DFT results

Zr-Ni-Al compound Zr2NiAl3 (space group R-3m) by r²SCAN, intrinsic part, bands filled at 300 K (remark: without its moments) => r2SCAN spin Hall conductivity with spin polarization parallel to the spin current 112 ħ/e S/cm, spin-Hall conductivity (SHC) at the r²SCAN level 17 ħ/e S/cm
LaSbTe (space group P4/nmm) by r²SCAN, intrinsic part, bands filled at 300 K => r2SCAN spin Hall conductivity with spin polarization parallel to the spin current 62 ħ/e S/cm, spin-Hall conductivity (SHC) at the r²SCAN level 11 ħ/e S/cm
ScTeS (space group Cmcm) by r²SCAN, intrinsic part, bands filled at 300 K => r2SCAN spin Hall conductivity with spin polarization parallel to the spin current 15 ħ/e S/cm, spin-Hall conductivity (SHC) at the r²SCAN level 17 ħ/e S/cm
Bi12SbO20 (space group I23) by r²SCAN, intrinsic part, bands filled at 300 K => r2SCAN spin Hall conductivity with spin polarization parallel to the spin current 16 ħ/e S/cm, spin-Hall conductivity (SHC) at the r²SCAN level 52 ħ/e S/cm
Pt4Ag7 (space group Cm) by r²SCAN, intrinsic part, bands filled at 300 K => r2SCAN spin Hall conductivity with spin polarization parallel to the spin current 376 ħ/e S/cm, spin-Hall conductivity (SHC) at the r²SCAN level 804 ħ/e S/cm
Ca-Y-Pt compound Ca3YPt4 (space group I4/mmm) by r²SCAN, intrinsic part, bands filled at 300 K => r2SCAN spin Hall conductivity with spin polarization parallel to the spin current 14 ħ/e S/cm, spin-Hall conductivity (SHC) at the r²SCAN level 401 ħ/e S/cm
hafnium titanium carbide HfTiC2 (space group R-3m) by r²SCAN, intrinsic part, bands filled at 300 K => r2SCAN spin Hall conductivity with spin polarization parallel to the spin current 4 ħ/e S/cm, spin-Hall conductivity (SHC) at the r²SCAN level -300 ħ/e S/cm
hafnium zirconium nitride HfZr3N (space group Pmn21) by r²SCAN, intrinsic part, bands filled at 300 K => r2SCAN spin Hall conductivity with spin polarization parallel to the spin current 114 ħ/e S/cm, spin-Hall conductivity (SHC) at the r²SCAN level -34 ħ/e S/cm
NiAs-type IrSb by r²SCAN, intrinsic part, bands filled at 300 K => r2SCAN spin Hall conductivity with spin polarization parallel to the spin current 549 ħ/e S/cm, spin-Hall conductivity (SHC) at the r²SCAN level 408 ħ/e S/cm
In3SbTe2 (space group Immm) by r²SCAN, intrinsic part, bands filled at 300 K => r2SCAN spin Hall conductivity with spin polarization parallel to the spin current 36 ħ/e S/cm, spin-Hall conductivity (SHC) at the r²SCAN level 86 ħ/e S/cm
Y5CuPb3 (space group P63/mcm) by r²SCAN, intrinsic part, bands filled at 300 K => r2SCAN spin Hall conductivity with spin polarization parallel to the spin current 72 ħ/e S/cm, spin-Hall conductivity (SHC) at the r²SCAN level -132 ħ/e S/cm
BaLa8Ir5 (space group C2/m) by r²SCAN, intrinsic part, bands filled at 300 K (remark: without its moments) => r2SCAN spin Hall conductivity with spin polarization parallel to the spin current 241 ħ/e S/cm, spin-Hall conductivity (SHC) at the r²SCAN level 361 ħ/e S/cm
hafnium titanium nitride Hf4TiN4 (space group I4/m) by r²SCAN, intrinsic part, bands filled at 300 K (remark: without its moments) => r2SCAN spin Hall conductivity with spin polarization parallel to the spin current 187 ħ/e S/cm, spin-Hall conductivity (SHC) at the r²SCAN level -425 ħ/e S/cm
α-VIr (space group Cmmm) by r²SCAN, intrinsic part, bands filled at 300 K (remark: without its moments) => r2SCAN spin Hall conductivity with spin polarization parallel to the spin current 85 ħ/e S/cm, spin-Hall conductivity (SHC) at the r²SCAN level 57 ħ/e S/cm
tantalum nitride Ta5N6 (space group P63/mcm) by r²SCAN, intrinsic part, bands filled at 300 K => r2SCAN spin Hall conductivity with spin polarization parallel to the spin current 84 ħ/e S/cm, spin-Hall conductivity (SHC) at the r²SCAN level -187 ħ/e S/cm
Ta4CN (space group C2/m) by r²SCAN, intrinsic part, bands filled at 300 K => r2SCAN spin Hall conductivity with spin polarization parallel to the spin current 49 ħ/e S/cm, spin-Hall conductivity (SHC) at the r²SCAN level -643 ħ/e S/cm
yttrium bismuth selenide Y4BiSe2 (space group Cmcm) by r²SCAN, intrinsic part, bands filled at 300 K => r2SCAN spin Hall conductivity with spin polarization parallel to the spin current 64 ħ/e S/cm, spin-Hall conductivity (SHC) at the r²SCAN level -126 ħ/e S/cm
CrB-type ZrPd by r²SCAN, intrinsic part, bands filled at 300 K => r2SCAN spin Hall conductivity with spin polarization parallel to the spin current 42 ħ/e S/cm, spin-Hall conductivity (SHC) at the r²SCAN level 54 ħ/e S/cm
palladium telluride Pd7Te (space group Fm-3m) by r²SCAN, intrinsic part, bands filled at 300 K => r2SCAN spin Hall conductivity with spin polarization parallel to the spin current 0 ħ/e S/cm, spin-Hall conductivity (SHC) at the r²SCAN level 705 ħ/e S/cm
kotulskite (PdTe) by r²SCAN, intrinsic part, bands filled at 300 K => r2SCAN spin Hall conductivity with spin polarization parallel to the spin current 52 ħ/e S/cm, spin-Hall conductivity (SHC) at the r²SCAN level 52 ħ/e S/cm
Hg-Pb-Bi compound HgPb2Bi2 (space group I4/mmm) by r²SCAN, intrinsic part, bands filled at 300 K => r2SCAN spin Hall conductivity with spin polarization parallel to the spin current 111 ħ/e S/cm, spin-Hall conductivity (SHC) at the r²SCAN level 521 ħ/e S/cm
pilsenite (Bi4Te3) by r²SCAN, intrinsic part, bands filled at 300 K => r2SCAN spin Hall conductivity with spin polarization parallel to the spin current 255 ħ/e S/cm, spin-Hall conductivity (SHC) at the r²SCAN level 627 ħ/e S/cm
Zr2NiGa3 (space group Cm) by r²SCAN, intrinsic part, bands filled at 300 K => r2SCAN spin Hall conductivity with spin polarization parallel to the spin current 190 ħ/e S/cm, spin-Hall conductivity (SHC) at the r²SCAN level -2 ħ/e S/cm
Zr-Tc compound Zr4Tc (space group I4/m) by r²SCAN, intrinsic part, bands filled at 300 K => r2SCAN spin Hall conductivity with spin polarization parallel to the spin current 66 ħ/e S/cm, spin-Hall conductivity (SHC) at the r²SCAN level -43 ħ/e S/cm